| crystal | system | functional | remark | O 1s XPS binding energy shift (initial-state approximation) referenced to the mean of all O sites in the defect-free film [eV] | ΔE<sub>B</sub>(O 1s, initial state) with respect to the same site in the defect-free cell [eV] |
|---|---|---|---|---|---|
| amorphous indium gallium oxide with an atomic In:Ga ratio of 1:2 | O atom (bonded to 1 In and 2 Ga; 3.95 Å from the defect) at an O vacancy (charge 0; the missing O was bonded to 1 In and 3 Ga; nearest metals In at 1.8 Å, Ga at 1.9 Å, Ga at 2.3 Å, Ga at 2.3 Å and Ga at 3.2 Å) | r²SCAN | not checked against measurements; a learned potential made the glass; with the core hole its sign may differ | -0.31 | -0.21 |
| amorphous In-Ga-Zn-O (In:Ga:Zn = 2:3:1) | O atom (neighbours Ga at 1.88 Å (which has 4 O), Zn at 1.94 Å (4 O), In at 2.33 Å (5 O); 1.53 Å from the defect) at an O vacancy (charge +2; the missing O was bonded to 2 In, 1 Ga and 1 Zn; nearest metals Ga at 1.7 Å, Zn at 2.1 Å, In at 2.4 Å, In at 2.5 Å and In at 3.5 Å) | r²SCAN | not checked against measurements; a learned potential made the glass; includes a lasting rearrangement of the glass; without the cell's charged background, about 0.2 eV higher per unit of positive charge; with the core hole its sign may differ | 0.60 | 1.06 |
| amorphous indium zinc oxide with an atomic In:Zn ratio of 1:2 | O atom (of a hydroxyl; neighbours In at 2.24 Å (which has 6 O), In at 2.26 Å (6 O), In at 2.28 Å (3 O); H at 1.005 Å; 1.0 Å from the defect) at interstitial H (charge -1; as a hydroxyl; nearest metals In at 2.6 Å, Zn at 2.7 Å, In at 2.8 Å, Zn at 2.8 Å and Zn at 2.9 Å) | r²SCAN | not checked against measurements; a learned potential made the glass; metals trap two of the electrons, and in HSE06 such forms are almost never as stable as charge +1; includes a lasting rearrangement of the glass; without the cell's charged background, about 0.2 eV higher per unit of positive charge; with the core hole its sign may differ | 0.17 | 0.47 |
| amorphous InGaZnO4 (cooled at 270 K/ps) | O atom (bonded to 2 In and 2 Zn; 3.86 Å from the defect) at an O vacancy (charge +2; the missing O was bonded to 1 In, 1 Ga and 2 Zn; nearest metals In at 2.2 Å, Ga at 2.4 Å, Zn at 2.4 Å, Zn at 2.5 Å and In at 3.6 Å) | r²SCAN | not checked against measurements; a learned potential made the glass; without the cell's charged background, about 0.2 eV higher per unit of positive charge; with the core hole its sign may differ | 0.01 | -0.14 |
| amorphous In-Ga-Zn-O (In:Ga:Zn = 1:2:1) | O atom (bonded to 1 In, 1 Ga and 2 Zn; 3.45 Å from the defect) at interstitial H (charge +1; as a hydroxyl; nearest metals Ga at 2.5 Å, In at 2.7 Å, Zn at 2.7 Å, In at 2.9 Å and Ga at 2.9 Å) | r²SCAN | not checked against measurements; a learned potential made the glass; without the cell's charged background, about 0.2 eV higher per unit of positive charge; with the core hole its sign may differ | 0.40 | 0.38 |
| amorphous In-Ga-Zn-O (In:Ga:Zn = 2:2:1) | O atom (bonded to 2 In and 1 Ga; 3.94 Å from the defect) at interstitial H (charge +1; as a hydroxyl; nearest metals Zn at 2.3 Å, In at 2.5 Å, Zn at 2.6 Å, In at 2.6 Å and In at 2.8 Å) | r²SCAN | not checked against measurements; a learned potential made the glass; without the cell's charged background, about 0.2 eV higher per unit of positive charge; with the core hole its sign may differ | -0.20 | 0.05 |
| amorphous In-Ga-Zn-O (In:Ga:Zn = 5:1:3) | O atom (bonded to 1 In, 1 Ga and 2 Zn; 3.18 Å from the defect) at an O vacancy (charge 0; the missing O was bonded to 2 In and 2 Zn; nearest metals In at 1.4 Å, Zn at 1.8 Å, Zn at 2.6 Å, In at 2.6 Å and Zn at 3.1 Å) | r²SCAN | not checked against measurements; a learned potential made the glass; with the core hole its sign may differ | 0.26 | 0.09 |
| amorphous In-Ga-Zn-O (In:Ga:Zn = 2:1:1) | O atom (bonded to 3 In and 1 Ga; 2.62 Å from the defect) at an O vacancy holding two H (charge +2; as one H on metal and a hydroxyl; the missing O was bonded to 1 In, 1 Ga and 2 Zn; nearest metals In at 1.8 Å, Zn at 2.0 Å, Zn at 2.2 Å, Ga at 2.4 Å and Zn at 3.6 Å) | r²SCAN | not checked against measurements; a learned potential made the glass; without the cell's charged background, about 0.2 eV higher per unit of positive charge; with the core hole its sign may differ | 0.91 | 0.68 |
| amorphous In-Zn oxide (In:Zn = 1:1) | O atom (bonded to 3 In; 1.60 Å from the defect) at an O vacancy holding two H (charge +2; as one H on metal and a hydroxyl; the missing O was bonded to 2 In and 1 Zn; nearest metals Zn at 1.9 Å, In at 2.0 Å, In at 2.3 Å, In at 3.2 Å and In at 3.4 Å) | r²SCAN | not checked against measurements; a learned potential made the glass; without the cell's charged background, about 0.2 eV higher per unit of positive charge; with the core hole its sign may differ | 0.14 | 0.48 |
| amorphous Ga-Zn oxide (Ga:Zn = 5:1) | O atom (bonded to 2 Ga and 1 Zn; to 3 Ga and 1 Zn without the defect; 2.42 Å from the defect) at interstitial H (charge +1; as a hydroxyl; nearest metals Ga at 2.5 Å, Ga at 2.5 Å, Zn at 2.5 Å, Zn at 2.5 Å and Ga at 2.6 Å) | r²SCAN | not checked against measurements; a learned potential made the glass; includes a lasting rearrangement of the glass; without the cell's charged background, about 0.2 eV higher per unit of positive charge; with the core hole its sign may differ | -0.69 | -1.12 |
| amorphous In-Ga-Zn-O (In:Ga:Zn = 1:1:2) | O atom (bonded to 2 In, 1 Ga and 1 Zn; 3.25 Å from the defect) at an O vacancy (charge 0; the missing O was bonded to 1 In, 1 Ga and 2 Zn; nearest metals Zn at 1.6 Å, In at 1.9 Å, Zn at 2.3 Å, Ga at 2.5 Å and Zn at 3.2 Å) | r²SCAN | not checked against measurements; a learned potential made the glass; it may ionize in a larger cell; includes a lasting rearrangement of the glass; with the core hole its sign may differ | -0.51 | 0.09 |
| amorphous In-Ga-Zn-O (In:Ga:Zn = 4:2:3) | O atom (bonded to 2 In and 2 Zn; 2.62 Å from the defect) at an O vacancy holding two H (charge 0; as two H on metals; the missing O was bonded to 3 In and 1 Zn; nearest metals Zn at 2.1 Å, In at 2.2 Å, In at 2.3 Å, In at 2.5 Å and Zn at 3.1 Å) | r²SCAN | not checked against measurements; a learned potential made the glass; with the core hole its sign may differ | 0.36 | 0.01 |
| amorphous In-Ga-Zn-O (In:Ga:Zn = 1:4:1) | O atom (bonded to 1 In, 1 Ga and 1 Zn; 2.84 Å from the defect) at an O vacancy holding one H (charge +1; as H on metal; the missing O was bonded to 1 In and 2 Ga; nearest metals Zn at 2.0 Å, In at 2.3 Å, Ga at 2.7 Å, Ga at 3.1 Å and Ga at 3.4 Å) | r²SCAN | not checked against measurements; a learned potential made the glass; includes a lasting rearrangement of the glass; without the cell's charged background, about 0.2 eV higher per unit of positive charge; with the core hole its sign may differ | 0.09 | 0.25 |
| amorphous In-Ga-Zn-O (In:Ga:Zn = 1:1:4) | O atom (neighbours Zn at 1.93 Å (which has 4 O), Zn at 1.96 Å (4 O), Zn at 1.98 Å (3 O), Zn at 2.01 Å (4 O); 2.6 Å from the defect) at an O vacancy holding one H (charge +1; as H on metal; the missing O was bonded to 1 In and 3 Zn; nearest metals Zn at 1.7 Å, Zn at 1.9 Å, In at 2.2 Å, Zn at 2.5 Å and Ga at 3.6 Å) | r²SCAN | not checked against measurements; a learned potential made the glass; without the cell's charged background, about 0.2 eV higher per unit of positive charge; with the core hole its sign may differ | 0.09 | 0.50 |
| amorphous In-Ga-Zn-O (In:Ga:Zn = 3:1:2) | O atom (bonded to 2 In and 2 Zn; 2.94 Å from the defect) at interstitial H (charge -1; as H on metal; nearest metals In at 1.7 Å, Zn at 2.4 Å, Zn at 2.4 Å, Zn at 2.5 Å and In at 2.8 Å) | r²SCAN | not checked against measurements; a learned potential made the glass; usually not the lowest form at this charge; without the cell's charged background, about 0.2 eV higher per unit of positive charge; with the core hole its sign may differ | 0.29 | -0.09 |
| amorphous In-Ga-Zn-O (In:Ga:Zn = 10:1:1) | O atom (bonded to 4 In; to 3 In without the defect; 3.89 Å from the defect) at an O vacancy holding two H (charge 0; as two H on metals; the missing O was bonded to 3 In and 1 Zn; nearest metals In at 2.1 Å, In at 2.2 Å, Zn at 2.3 Å, In at 3.1 Å and In at 3.2 Å) | r²SCAN | not checked against measurements; a learned potential made the glass; with the core hole its sign may differ | -0.75 | -0.08 |